According to r²SCAN+rVV10 with HSE06 band edges, the Au(111)/corundum-type Al₂O₃(112̄0) interface has a Schottky barrier height for electrons of 3.44 eV. Experimentally, Au on Al2O3 (amorphous) has a Schottky barrier for electrons of 4.1 eV (ALD film on (100) Si, not crystallized, internal photoemission).

According to r²SCAN+rVV10, Re(0001)/SrO₂(001) has a smallest cross-interface atomic separation of 2.01 Å and an interface dipole potential step ΔV of -0.291 eV.

According to r²SCAN+rVV10, MgF₂(101)/Ca₂GeO₄(100) has a work of separation of 0.575 J m-2, a smallest cross-interface atomic separation of 2.07 Å and an interface dipole potential step ΔV of 2.22 eV.

According to r²SCAN+rVV10, Pm-3m NdZn(100) on Pmc21 AlInN2(010) [wurtzite (10-10)] (remark: this method failed a lab check: work of separation) has a work of separation of 2.60 J m-2.

According to r²SCAN+rVV10 with HSE06 band edges, Pnma MoO3(100) on R-3m LaCuO2(01-12) has a valence band offset (MoO₃ relative to LaCuO₂) of -2.30 eV and a conduction band offset (MoO₃ relative to LaCuO₂) of -2.92 eV.

According to r²SCAN+rVV10 with HSE06 band edges, C2/m CuAl(10-1) on R-3c Al2O3(0001) (remark: this method failed a lab check: a barrier's change between two metals on one substrate) has a Schottky barrier height for electrons of 3.48 eV and a Schottky barrier height for holes of 4.71 eV.

At the r²SCAN level, trigonal Y₃Rh₂Cu (P3̄m1, no. 164) shows a W_adh with a sapphire (0001) substrate from r²SCAN of 2.96 J m-2 and a W_adh/(2γ_film) on a sapphire(0001) substrate calculated with r²SCAN of 1.21.

According to r²SCAN+rVV10, Fm-3m Cu(111) on P-3m1 BaMg2As2(0001), fit 2 (remark: this method failed a lab check: work of separation) has a work of separation of 1.41 J m-2.

At the r²SCAN level, Os₃Hf on top of a-Al₂O₃ (remark: a learned potential made the glass) shows a separated-electrode WF of 3.82 eV and a W_sep (unrelaxed) of 2.62 J m-2.

At the r²SCAN level, Sr3PtSn3 (C2/m) shows a cell volume per atom of 30.3 Å^3/atom.

At the r²SCAN with HSE06 band edges level, Zr₃Ni on top of a-HfO₂ (remark: a learned potential made the glass; doubtful) shows a Schottky barrier height for holes of 4.37 eV.

At the r²SCAN+rVV10 level, two-layer NbIrTe₄ shows a normal traction–separation stiffness of 55.2 GPa/nm, an interlayer shear stiffness of 20.8 GPa/nm and a van der Waals gap (nucleus to nucleus) of 2.74 Å.